Task: estimate the DFT-r2SCAN result for ordered Zr₀.₂₅Ti₀.₇₅N (Pm-3m) (at a temperature of 300 K) (remark: metallic, and in good metals electrons carry most of the heat; the lattice part leaves out scattering by electrons, so may be too high).
Answer: electronic thermal conductivity κe at 300 K estimated using the Wiedemann-Franz law 33 W/m·K, lattice thermal conductivity κL 24 W/m·K, lattice thermal conductivity κ_pure of isotopically pure material 26 W/m·K, phonon thermal conductivity κph in grains of size 100 nm 12 W/m·K, lattice heat diffusivity 7.8 mm²/s, isochoric volumetric heat capacity 3.09 MJ/(m³ K) and mode-heat-capacity-weighted average anharmonic linewidth as a percentage of frequency 1.7

Q: What does DFT-r2SCAN give for D1a MoNi₄ (at a temperature of 300 K) (remark: metallic, and in good metals electrons carry most of the heat; the lattice part leaves out scattering by electrons, so may be too high)?
A: The electronic thermal conductivity κe at 300 K estimated using the Wiedemann-Franz law is 22 W/m·K, the κL along a is 18 W/m·K, the lattice thermal conductivity κl in the b direction is 18 W/m·K and the c-axis phonon thermal conductivity kph is 22 W/m·K.

Q: What does DFT-r2SCAN give for C49 HfSi₂ (Cmcm) (at a temperature of 300 K) (remark: metallic, and in good metals electrons carry most of the heat; the lattice part leaves out scattering by electrons, so may be too high)?
A: The electronic thermal conductivity κe at 300 K estimated using the Wiedemann-Franz law is 44 W/m·K, the lattice thermal conductivity κL is 21 W/m·K, the lattice thermal conductivity κ_pure of isotopically pure material is 21 W/m·K, the phonon thermal conductivity κph in grains of size 100 nm is 12 W/m·K, the lattice heat diffusivity is 9.3 mm²/s, the isochoric volumetric heat capacity is 2.25 MJ/(m³ K) and the mode-heat-capacity-weighted average anharmonic linewidth as a percentage of frequency is 0.89.
Experimentally, it has a thermal conductivity of 18 W/(m K) (298 K).

Q: What does DFT-r2SCAN give for AlB2-type YB₂ (P6/mmm) (at a temperature of 300 K) (remark: metallic, and in good metals electrons carry most of the heat; the lattice part leaves out scattering by electrons, so may be too high)?
A: The electronic thermal conductivity κe at 300 K estimated using the Wiedemann-Franz law is 50 W/m·K, the lattice thermal conductivity κL is 49 W/m·K, the lattice thermal conductivity κ_pure of isotopically pure material is 52 W/m·K, the phonon thermal conductivity κph in grains of size 100 nm is 21 W/m·K, the lattice heat diffusivity is 20 mm²/s, the isochoric volumetric heat capacity is 2.47 MJ/(m³ K) and the mode-heat-capacity-weighted average anharmonic linewidth as a percentage of frequency is 0.69.

Q: What does DFT-r2SCAN give for B19 VPt (at a temperature of 300 K) (remark: metallic, and in good metals electrons carry most of the heat; the lattice part leaves out scattering by electrons, so may be too high)?
A: The electronic thermal conductivity κe at 300 K estimated using the Wiedemann-Franz law is 27 W/m·K, the lattice thermal conductivity κL is 17 W/m·K, the lattice thermal conductivity κ_pure of isotopically pure material is 17 W/m·K, the phonon thermal conductivity κph in grains of size 100 nm is 10 W/m·K, the lattice heat diffusivity is 6.2 mm²/s, the isochoric volumetric heat capacity is 2.71 MJ/(m³ K) and the mode-heat-capacity-weighted average anharmonic linewidth as a percentage of frequency is 0.62.

Q: What does DFT-r2SCAN give for Zr₂InN (P6₃/mmc) (at a temperature of 300 K) (remark: metallic, and in good metals electrons carry most of the heat; the lattice part leaves out scattering by electrons, so may be too high)?
A: The electronic thermal conductivity κe at 300 K estimated using the Wiedemann-Franz law is 23 W/m·K, the κL along a is 15 W/m·K, the lattice thermal conductivity κl in the b direction is 15 W/m·K and the c-axis phonon thermal conductivity kph is 7.1 W/m·K.

Task: estimate the DFT-r2SCAN result for Ti₃O (P-31c) (at a temperature of 300 K) (remark: metallic, and in good metals electrons carry most of the heat; the lattice part leaves out scattering by electrons, so may be too high).
Answer: electronic thermal conductivity at 300 K from the Wiedemann–Franz law (PBEsol) 5.8 W/m·K, κL along a 15 W/m·K, lattice thermal conductivity κl in the b direction 15 W/m·K and c-axis phonon thermal conductivity kph 21 W/m·K
Experimentally, Ti3O (phase not stated) has a thermal conductivity of 2.92 W/(m K) (300 to 1100 K).

Task: estimate the DFT-r2SCAN result for kagome FeSn (P6/mmm) (at a temperature of 300 K) (remark: metallic, and in good metals electrons carry most of the heat; the lattice part leaves out scattering by electrons, so may be too high).
Answer: electronic thermal conductivity at 300 K from the Wiedemann–Franz law (PBEsol) 24 W/m·K, lattice thermal conductivity κL 6.1 W/m·K, lattice thermal conductivity κ_pure of isotopically pure material 6.3 W/m·K, phonon thermal conductivity κph in grains of size 100 nm 4.3 W/m·K, lattice heat diffusivity 2.9 mm²/s, isochoric volumetric heat capacity 2.14 MJ/(m³ K) and mode-heat-capacity-weighted average anharmonic linewidth as a percentage of frequency 1.4

Task: estimate the DFT-r2SCAN result for Ti4GeSi7 (I212121) (at 300 K) (remark: metallic, and in good metals electrons carry most of the heat; the lattice part leaves out scattering by electrons, so may be too high).
Answer: electronic thermal conductivity κe at 300 K estimated using the Wiedemann-Franz law 52 W/m·K, lattice thermal conductivity κL 12 W/m·K, lattice thermal conductivity κ_pure of isotopically pure material 12 W/m·K, phonon thermal conductivity κph in grains of size 100 nm 6.0 W/m·K, lattice heat diffusivity 4.6 mm²/s, isochoric volumetric heat capacity 2.53 MJ/(m³ K) and mode-heat-capacity-weighted average anharmonic linewidth as a percentage of frequency 0.45

Task: estimate the DFT-r2SCAN result for Mn5Ge3 (P63/mcm) (at 300 K) (remark: metallic, and in good metals electrons carry most of the heat; the lattice part leaves out scattering by electrons, so may be too high).
Answer: electronic thermal conductivity at 300 K from the Wiedemann–Franz law (PBEsol) 7.7 W/m·K, lattice thermal conductivity κL 5.4 W/m·K, lattice thermal conductivity κ_pure of isotopically pure material 5.5 W/m·K, phonon thermal conductivity κph in grains of size 100 nm 4.5 W/m·K, lattice heat diffusivity 2.0 mm²/s, isochoric volumetric heat capacity 2.75 MJ/(m³ K) and mode-heat-capacity-weighted average anharmonic linewidth as a percentage of frequency 1.2

Q: What does DFT-r2SCAN give for Nb₅N₆ (P6₃/mcm) (at a temperature of 300 K) (remark: metallic, and in good metals electrons carry most of the heat; the lattice part leaves out scattering by electrons, so may be too high)?
A: The electronic thermal conductivity κe at 300 K estimated using the Wiedemann-Franz law is 4.7 W/m·K, the lattice thermal conductivity κL is 13 W/m·K, the lattice thermal conductivity κ_pure of isotopically pure material is 13 W/m·K, the phonon thermal conductivity κph in grains of size 100 nm is 8.6 W/m·K, the lattice heat diffusivity is 4.8 mm²/s, the isochoric volumetric heat capacity is 2.73 MJ/(m³ K) and the mode-heat-capacity-weighted average anharmonic linewidth as a percentage of frequency is 0.65.

Task: estimate the DFT-r2SCAN result for hcp Al (P63/mmc) (at 300 K) (remark: metallic, and in good metals electrons carry most of the heat; the lattice part leaves out scattering by electrons, so may be too high).
Answer: electronic thermal conductivity κe at 300 K estimated using the Wiedemann-Franz law 300 W/m·K, grain-interior phonon thermal conductivity parallel to a at 100 nm grain size 10 W/m·K, b-axis κph within one 100 nm crystallite 10 W/m·K and lattice contribution to the thermal conductivity along c within one grain of size 100 nm 8.5 W/m·K

Q: What does DFT-r2SCAN give for Ru₂B₃ (P6₃/mmc) (at a temperature of 300 K) (remark: metallic, and in good metals electrons carry most of the heat; the lattice part leaves out scattering by electrons, so may be too high)?
A: The electronic thermal conductivity κe at 300 K estimated using the Wiedemann-Franz law is 140 W/m·K, the lattice thermal conductivity κL is 85 W/m·K, the lattice thermal conductivity κ_pure of isotopically pure material is 120 W/m·K, the phonon thermal conductivity κph in grains of size 100 nm is 38 W/m·K, the lattice heat diffusivity is 29 mm²/s, the isochoric volumetric heat capacity is 2.98 MJ/(m³ K) and the mode-heat-capacity-weighted average anharmonic linewidth as a percentage of frequency is 0.21.

Q: What does DFT-r2SCAN give for Cu3Al (Pmmn) (at 300 K) (remark: metallic, and in good metals electrons carry most of the heat; the lattice part leaves out scattering by electrons, so may be too high)?
A: The electronic thermal conductivity κe at 300 K estimated using the Wiedemann-Franz law is 170 W/m·K, the lattice thermal conductivity κL is 7.0 W/m·K, the lattice thermal conductivity κ_pure of isotopically pure material is 7.1 W/m·K, the phonon thermal conductivity κph in grains of size 100 nm is 5.3 W/m·K, the lattice heat diffusivity is 2.2 mm²/s, the isochoric volumetric heat capacity is 3.18 MJ/(m³ K) and the mode-heat-capacity-weighted average anharmonic linewidth as a percentage of frequency is 1.7.

Q: What does DFT-r2SCAN give for TiAl3-type Pd₃In (at a temperature of 300 K) (remark: metallic, and in good metals electrons carry most of the heat; the lattice part leaves out scattering by electrons, so may be too high)?
A: The electronic thermal conductivity κe at 300 K estimated using the Wiedemann-Franz law is 170 W/m·K, the κL along a is 5.7 W/m·K, the lattice thermal conductivity κl in the b direction is 5.7 W/m·K and the c-axis phonon thermal conductivity kph is 7.4 W/m·K.

Task: estimate the DFT-r2SCAN result for Pd₄Se (P-42₁c) (at a temperature of 300 K) (remark: metallic, and in good metals electrons carry most of the heat; the lattice part leaves out scattering by electrons, so may be too high).
Answer: electronic thermal conductivity κe at 300 K estimated using the Wiedemann-Franz law 14 W/m·K, grain-interior phonon thermal conductivity parallel to a at 100 nm grain size 1.4 W/m·K, b-axis κph within one 100 nm crystallite 1.4 W/m·K and lattice contribution to the thermal conductivity along c within one grain of size 100 nm 1.0 W/m·K